DFT results

Formula  Case  Method  Remark  Electronic energy of the product complex relative to the separated reactants [kJ/mol]
wet-etch scission of the Si-Si bond of the phosphorus-doped silicon model cluster Si(OH)₃-SiH₂PH₂ by OH⁻  3 additional explicit water molecules, 1 M etchant, associative mechanism  ωB97M-V/SMD//B3LYP-D4  this method missed its lab check  -186.5
H₃O⁺-mediated Si–O bond hydrolysis in Si(OH)F₂–OSiH₃ (SiO₂ cluster model) in aqueous solution  etchant 1 mol dm⁻³, 1 additional explicit solvent water, associative mechanism  ωB97M-V/SMD//B3LYP-D4  this method missed its lab check; with so few waters the separated reactants lie too high, so the etchant seems too reactive  -0.1
HF-mediated Si–Ge bond scission in the SiGe model cluster Si(GeH₃)(OH)₂-GeH₃ in water  6 additional explicit water molecules, 1 M etchant, associative mechanism  ωB97M-V/SMD//B3LYP-D4  this method missed its lab check  -154.7
Si(OH)F₂–OSiH₃ + H2O (aqueous Si–O cleavage, SiO₂ cluster model)  in neat water with 6 additional explicit waters, associative route  ωB97M-V/SMD//B3LYP-D4  this method missed its lab check  -39.2
the aqueous cleavage of the Si-O bond of Si(OH)2F-OSiH3 (a cluster model of SiO2) by H3PO4  1 further explicit water, etchant at 1 mol/L, associative path  ωB97M-V/SMD//B3LYP-D4  this method missed its lab check  -34.4
wet-etch reaction in which aqueous OH⁻ breaks the Ge-Ge bond of germanium modeled as a Ge(GeH₃)(OH)₂-GeH₃ cluster  2 additional explicit water molecules, 1 M etchant, associative mechanism  ωB97M-V/SMD//B3LYP-D4  this method missed its lab check  -59.1
Si–O bond cleavage in Si(OH)F₂-OH by H₃PO₄ with H₃O⁺ in aqueous solution  associative mechanism, 3 additional explicit waters, preformed etchant complex at 1 mol/L  ωB97M-V/SMD//B3LYP-D4  this method missed its lab check  -44.0
the aqueous cleavage of the In-O bond of In(OH)2(H2O)-OZn(OH)(H2O)2 (a cluster model of an oxide of In, Ga, Zn or Sn, such as IGZO or ITO) by H2O2 (keeping its O-O bond)  3 further explicit waters, etchant at 1 mol/L, a path on which the metal first binds the new group  ωB97M-V/SMD//B3LYP-D4  this method missed its lab check; includes the metal's uptake of water; the metal may hold too few waters; forms with a further bridge, which can be much lower, were left out  -69.0
aqueous SiF₃-N(CH₃)₂ + HF + H₃O⁺ reaction (Si–N cleavage, SiCN cluster model)  associative mechanism, 3 additional explicit waters, preformed etchant complex at 1 mol/L  ωB97M-V/SMD//B3LYP-D4  this method missed its lab check  -203.5
HF₂⁻ etching of the Si–Sb bond of Si(OH)₃–SbH₂ in water, a cluster representation of antimony-doped silicon  3 additional explicit water molecules, 1 M etchant, associative mechanism  ωB97M-V/SMD//B3LYP-D4  this method missed its lab check  -143.4
wet-etch step in which aqueous F⁻ breaks the Zr-O bond of the ZrO₂ cluster model Zr(OH)F₂-OZr(OH)₃  3 added explicit waters, c(etchant) = 1 mol/L, via initial addition of the new group to the metal  ωB97M-V/SMD//B3LYP-D4  this method missed its lab check; includes the metal's uptake of water; the metal may hold too few waters; forms with a further bridge, which can be much lower, were left out  -162.2